With r2SCAN, we obtain for Pd2Mg2Sr in I4/mmm, #139 an EFG Vzz (Sr) of -0.18 ×10²¹ V/m², an asymmetry parameter of the electric field gradient at Sr of 0.00, a Sr quadrupolar coupling constant CQ (absolute value) of 1.34 MHz and a highest NQR transition frequency for Sr of 0.224 MHz.
With r2SCAN, we obtain for Sc4GeSiC in Cmcm, #63 an EFG Vzz (Ge) of -5.33 ×10²¹ V/m², an asymmetry parameter of the electric field gradient at Ge of 0.00, a Ge quadrupolar coupling constant CQ (absolute value) of 25.3 MHz, a highest NQR transition frequency for Ge of 4.21 MHz, an EFG Vzz (Si) of -2.11 ×10²¹ V/m² and an asymmetry parameter of the electric field gradient at Si of 0.00.
With r2SCAN, we obtain for K2H2P2O6·2H2O in P2_1/c, #14 an energy separation ΔE to the next valence band of 0.00 eV.
With r2SCAN, we obtain for NaAs in P2_1/c, #14 a hole band mass in a direction inclined at 2° to [001] of 0.96 m_e, a m*h,b of 1.9 m_e and a mh at 2° to the (100) plane normal of 3.1 m_e.
Calculations on FeCuLa2O6 in P2_1/c, #14 with r2SCAN+U yield a volume magnetization μ0M of 0.30 T.
Calculations on In2Pd3Mn in P4/mmm, #123 with r2SCAN yield a maximum spin moment within an atomic sphere of 4.17 μB.
Calculations on ordered Bi2Te1.5S1.5 in R3m, #160 with r2SCAN+rVV10 yield a bulk modulus B0 of 32 GPa.
With r2SCAN+U, we obtain for HfCuKF7 in Cmcm, #63 a magnitude of the Cu spin magnetic moment with spin-orbit coupling of 0.80 μB.
With r2SCAN+rVV10, we obtain for PdTlPS4 in I4/mcm, #140 a DOS effective mass md* of the conduction band of 1.6 m_e, a NC (300 K) of 4.9e+19 cm^-3, a splitting between the lowest and second-lowest conduction bands of 0.00 eV, a mh of 0.68 m_e, a hole DOS effective mass of 0.72 m_e and a valence-band effective DOS at room temperature of 1.5e+19 cm^-3.
With r2SCAN, we obtain for Ce3CaP4 in Cmmm, #65 an EFG Vzz (Ca) of 0.25 ×10²¹ V/m², an asymmetry parameter of the electric field gradient at Ca of 0.48, a Ca quadrupolar coupling constant CQ (absolute value) of 0.247 MHz and a highest NQR transition frequency for Ca of 0.052 MHz.
Calculations on Pd8Si in I4/mmm, #139 with r2SCAN yield a mean Bader basin volume V_Bader of Pd of 14.9 Å^3 and a mean Bader basin volume V_Bader of Si of 12.0 Å^3.
With r2SCAN+rVV10, we obtain for ordered AgSn0.5Ge0.5Se2 in Pmn2_1, #31 an energy separation ΔE to the next valence band of 0.00 eV.
With r2SCAN, we obtain for ScPd2In2 in P-3m1 an EFG Vzz (Sc) of 6.83 ×10²¹ V/m², an asymmetry parameter of the electric field gradient at Sc of 0.00, a Sc quadrupolar coupling constant CQ (absolute value) of 36.3 MHz, a highest NQR transition frequency for Sc of 7.78 MHz, an EFG Vzz (Pd) of -2.51 ×10²¹ V/m² and an asymmetry parameter of the electric field gradient at Pd of 0.00.
With r2SCAN, we obtain for SnPd9Ti2 in P4/mmm, #123 (remark: metallic, and in good metals electrons carry most of the heat) a Pugh ratio (K/G) of 2.26, a P-wave velocity VP of 5.25 km/s, a transverse sound velocity of 2.77 km/s, a vm of 3.10 km/s, a θ_Debye of 373 K and a minimum lattice thermal conductivity of 0.98 W/mK.
Calculations on LaAgOS (lanthanum silver oxysulfide) in P4/nmm, #129 with GW (G0W0 from r2SCAN) yield a computed bandgap of 2.47 eV.
With HSE06, we obtain for Bi2Pb2Se5 in P-3m1, #164 a computed bandgap of 0.92 eV.
With r2SCAN+rVV10, we obtain for ordered Cs0.5Rb0.5I in P4/mmm, #123 an energy separation ΔE to the next valence band of 0.08 eV.
Calculations on CuAu-ordered Ga0.5Al0.5N in P-4m2, #115 with r2SCAN yield an energy separation ΔE to the next valence band of 0.00 eV.
Calculations on C10H10N2NaO4ReS2 in P-1, #2 with r2SCAN+rVV10 shifted to the HSE06 gap yield a refractive index at 589 nm in a direction 27° from the a axis of 1.77, a refractive index at 589 nm for light polarized at 38° to b of 2.03 and a 589 nm index of refraction with vibration direction nearly normal to (001) of 2.15.
With r2SCAN, we obtain for GaIrRhTi in F-43m, #216 a bandgap calculated with spin–orbit coupling (SOC) of 0.00 eV.
With r2SCAN + SOC, we obtain for Li2CsTeI in I4mm, #107 a spin splitting of the valence band of 0.00 meV and a spin-splitting energy ΔE (CB) of 0.00 meV.
With r2SCAN+rVV10, we obtain for ZnAg3Ba2Sb4 in P-4m2, #115 an avg. Bader charge (Ba) of 1.32 e, an avg. Bader charge (Ag) of -0.26 e, an avg. Bader charge (Zn) of 0.26 e and an avg. Bader charge (Sb) of -0.54 e.
With r2SCAN+U, we obtain for NiMg6CaO8 in P4/mmm, #123 a pressure derivative of the band gap of 6.3 meV/GPa, a computed hydrostatic deformation potential of the gap (dE_g/dlnV) of -1.00 eV, a d(log moment)/d(log volume) of 0.04 and a hydrostatic bulk modulus of 160 GPa.
With r2SCAN, we obtain for In3Au2Sc3 in P-62m, #189 a C11 of 148 GPa, a C12 of 72.3 GPa, a C13 of 66.8 GPa, a C33 of 113 GPa and a C44 of 60.7 GPa.
With r2SCAN, we obtain for Sr2MnPt3Ge4 in P-4m2 a mean Bader basin volume V_Bader of Sr of 17.8 Å^3, a mean Bader basin volume V_Bader of Mn of 14.5 Å^3, a mean Bader basin volume V_Bader of Pt of 25.0 Å^3 and a mean Bader basin volume V_Bader of Ge of 18.2 Å^3.
Calculations on VBaTeO6 in P-31c, #163 with r2SCAN yield a magnetic moment of 0.00 μB/atom.
Calculations on BaPr2CoS5 in I4/mcm with r2SCAN (remark: 4f levels left out; 4f moments left out) yield a pressure derivative of the band gap of -35.7 meV/GPa, a computed hydrostatic deformation potential of the gap (dE_g/dlnV) of 2.34 eV, a computed rate of change of the minimum vertical gap with the natural logarithm of volume of 1.90 eV, a d(log moment)/d(log volume) of 0.14 and a hydrostatic bulk modulus of 65.7 GPa.
With r2SCAN, we obtain for IrSrO3 in C2/c, #15 a volume of 12.3 A^3/atom.
With r2SCAN+rVV10, we obtain for Cs2SbI5 in I4mm, #107 a mean Bader basin volume V_Bader of Cs of 41.2 Å^3, a mean Bader basin volume V_Bader of Sb of 26.9 Å^3 and a mean Bader basin volume V_Bader of I of 51.7 Å^3.
Calculations on In2LaGe2 in P-3m1, #164 with r2SCAN yield a real part of the dielectric constant at a wavelength of 633 nm of 4.8 and an imaginary part of the dielectric function at 633 nm of 21.
With r2SCAN, we obtain for Zn9Co4 in I-43m, #217 a heat of formation of -0.05 eV atom⁻¹.
With r2SCAN, we obtain for orthorhombic potassium borofluoride a m*h,b of 18 m_e, a hole effective mass along c of 27 m_e and a mh* (∥ a) of 44 m_e.